| Compound | System | Method | Remark | Reverse activation barrier from the separately adsorbed products [eV] |
|---|---|---|---|---|
| SiF3CH3(ads) → SiF2CH3(ads) + F(ads) on tetragonal MoSi2(112) (Si termination, F precoverage 14.5 nm⁻²) | lateral cell area: 1.24 nm² | rev-vdW-DF2 | this method missed its lab check on clean surfaces' barriers; the surface itself rearranges; the layer rearranges into a higher form than its reference, and a lower one may exist; an adsorbed state may be short-lived; the layer has a lower arrangement that the search missed; counts from the reactant's rearranged layer; the top may be too high, as its layer is in a higher form than the reactant's; may include a further rebuilding of the surface | 1.20 |
| reaction MoF5* + BH2* → MoF4* + BH2F* on Mo(110) precovered with 23.2 B per nm² | lateral cell area: 1.12 nm² | rev-vdW-DF2 | this method missed its lab check on clean surfaces' barriers; an adsorbed state may be short-lived; a ligand has nearly left the adsorbed molecule; a bond is so stretched that an adsorbate may be little more than its pieces; the barrier may be too low, as DFT didn't follow the whole path; only an estimate, as no saddle converged; further bonds break past the saddle | 1.97 |